With CCSD(T)//ωB97X-D3(BJ), we obtain for the reaction AsH2(g) + e⁻ → AsH⁺(g) + H⁻(g) + e⁻ (remark: not checked against measurements) a thermodynamic threshold (T = 0 K) of 11.72 eV.

With r2SCAN+rVV10, we obtain for a short-circuited Al(111)/wurtzite Al0.67Sc0.33N(0001)/Al(111) capacitor (8 cation planes thick, ordered alloy with zigzag chains of the rarer cation, fcc Al strained to fit the film, abrupt single-domain model, with 1/3 N removed for each outermost cation at its top interface, polarized away from the top interface) (remark: the same calculation in HSE06 missed its lab check) a Φ_n (P pointing away from the interface) of 0.78 eV, an E_C − E_F at the interface that the polarisation points towards of 1.12 eV, a hole Schottky barrier height with polarization pointing away from the interface of 2.53 eV and a hole injection barrier at the electrode to which the polarization points of 2.19 eV.

With r2SCAN+rVV10, we obtain for a 4-layer stack of WSe2 in AbA BcB CaC AcA stacking (sites lettered from the bottom, anions in capitals) (remark: not checked against measurements) an average electrostatic potential at the atoms of layer 2 relative to those of layer 1 (layers numbered from the bottom) of -40.3 mV, an areal density of electrons transferred upward from layer 1 to layer 2 of 1.34 ×10¹² cm⁻², an average electrostatic potential at the atoms of layer 3 relative to those of layer 2 (layers numbered from the bottom) of -48.1 mV, an areal density of electrons transferred upward from layer 2 to layer 3 of 1.44 ×10¹² cm⁻², an average electrostatic potential at the atoms of layer 4 relative to those of layer 3 (layers numbered from the bottom) of -7.9 mV and an areal density of electrons transferred upward from layer 3 to layer 4 of 0.08 ×10¹² cm⁻².

Calculations on the Ti-N bond-breaking reaction in wet etching of an oxidized titanium nitride surface (modeled as the cluster Ti(OH)3-NHTi(OH)3) by aqueous HBr (explicit solvation by 3 extra waters, 1 molar etchant in preassociated form, bond from metal to entering group formed first) with PBE0-D3(BJ)/SMD//B3LYP-D4 (remark: this method missed its lab check; includes the metal's uptake of water; the metal may hold too few waters; forms with a further bridge, which can be much lower, were left out) yield a G_rel of the reactant complex (RC) at 25 °C, with the infinitely separated reactants set to zero of -45.0 kJ/mol, a G_rel of the intermediate after coordination of a new non-water ligand to the metal and before bond cleavage (25 °C, reference: separated reactants) of -28.8 kJ/mol, a Gibbs free energy of TS2 (Ti–N bond cleavage) relative to the separated reactants at 25 °C of -8.1 kJ/mol and a ΔG of the product complex vs. separated reactants (25 °C) of -71.1 kJ/mol.

Calculations on CuBi (space group Pmma) (r2SCAN structure, axes b < a < c) with PBEsol + Boltzmann transport with a constant mean free path (remark: the same calculation in r2SCAN missed its lab check; without dispersion, so weakly bound layers or chains may lie too far apart; so anisotropic that a polycrystal's value can lie far from the mean) yield an ordinary low-field Hall coefficient R_H for B ∥ a at 295 K (negative for electrons) of 2.57 ×10⁻¹⁰ m³/C, a low-field ordinary Hall constant at 295 K for a field applied along the b direction (positive if hole-like) of -5.21 ×10⁻¹⁰ m³/C, an initial slope dρ_H/dB of the ordinary Hall resistivity at 295 K for B ∥ c (negative if electron-like) of 0.733 ×10⁻¹⁰ m³/C and an ordinary Hall coefficient R_0 in the weak-field limit at 295 K, averaged over directions (negative for electron-like carriers) of -0.636 ×10⁻¹⁰ m³/C.

With r2SCAN+rVV10, we obtain for the band of the O-H stretch of hydrogen-bonded OH bonded to Si (one mode per cell) at the reacting site before the step O-H* + Si(nPr)(OMe)3 → O-Si(nPr)(OMe)2* + MeOH on SiO2 (amorphous, surface OH: 4.1 nm⁻²) (computational cell 1.5 nm² in area) (remark: such values missed their lab check in r2SCAN+rVV10; one small patch, and a learned potential made the glass) a harmonic frequency of 3600 cm^-1 and a harmonic frequency of the deuterated isotopologue (D replacing H) of 2622 cm^-1.

With RPBE//rev-vdW-DF2, we obtain for the reaction SiBr* → Br* + Si* on Si-terminated C54-TiSi2(111) (remark: not checked against measurements; the surface itself rearranges) a ΔE of reaction with adsorbates at infinite separation of -0.06 eV.

With HSE06, we obtain for an interstitial Co atom in α-Al2O3 (μ_tot(q = +2) = 3 μB, μ_tot(q = +1) = 2 μB) (remark: such values missed their lab check) a ΔE_rel at q = +2, initial geometry q = +1 of 1.25 eV, a dimensionless Huang–Rhys coupling constant S for the defect relaxing in charge state +2 from its charge +1 geometry of 15, an effective mode energy in charge state +2, one-dimensional +2/+1 configuration coordinate of 78 meV, a ΔE_rel at q = +1, initial geometry q = +2 of 1.24 eV, a dimensionless Huang–Rhys coupling constant S for the defect relaxing in charge state +1 from its charge +2 geometry of 15 and an effective mode energy in charge state +1, one-dimensional +2/+1 configuration coordinate of 77 meV.

Calculations on the reaction Si-H + HF → Si-F + H2 of one molecule with one Si-H bond in hydrogenated amorphous silicon, with 10% H (modelled as H12Si108) (at one 1.5 Å bond picked as typical, with the attacked Si bonded to H at 1.50, Si at 2.30, Si at 2.30 and Si at 2.36 Å, and the leaving H to 1 Si) with PBE0-D3(BJ) on r2SCAN+rVV10 geometries (remark: a learned potential made the glass) yield a theoretical band gap E_g at Γ of the pristine host (no molecule present) of 2.33 eV, a theoretical reactant-state energy gap of the cell at the Gamma point (molecule alongside) of 2.33 eV, a theoretical transition-state band gap at Γ of 2.32 eV and a theoretical cell bandgap at the Γ point after the reaction of 2.33 eV.

With rev-vdW-DF2, we obtain for AlCp(CH3CH(CH2)CH3)2(ad) → Al(CH3CH(CH2)CH3)2(ad) + Cp(ad) on IrAl(110) (Al/Ir-terminated) (remark: this method missed its lab check) an E_TS − E_IS, with the adsorbed reactant as initial state of 0.38 eV and an apparent activation barrier, referenced to the gas-phase reactant of -2.90 eV.

With r2SCAN+rVV10, we obtain for ZrO2:Ba (Pca2₁, 6.25% cation-site substitution, 3.12% of O sites vacant for charge balance) ((111)-oriented film at +2% biaxial strain, single Zr30Ba2O62 special quasirandom structure) (remark: not checked against measurements; the polar phase is strongly distorted) a ⟨ε^S⟩, static relative permittivity of 37.5, an ε_⊥ (static, normal to the film plane, fixed strain) of 38.0, an orientationally averaged ε_∞ of 4.96, an ε_a at fixed strain (static, long axis) of 24.2, an ε_22(0), electronic plus ionic, at fixed strain of 32.6 and an ε_cc(0) at fixed strain, c being the polar axis of 55.8.

With RPBE//r2SCAN+rVV10, we obtain for the reaction O-H* + Si2Cl6 → O-Si(SiCl3)Cl2* + HCl (first ligand exchange; SiCl3 = trichlorosilyl) on amorphous InGaZnO4 with 6.9×10¹⁴ OH/cm² (slab model with a 1.16 nm² lateral cell) (remark: r2SCAN+rVV10 missed its lab check on barriers; a barrierless path may exist; one patch of a glass that a learned potential made) a transition-state energy relative to the separated reactants of 0.55 eV and an E_a,rev (from adsorbed products) of 0.37 eV.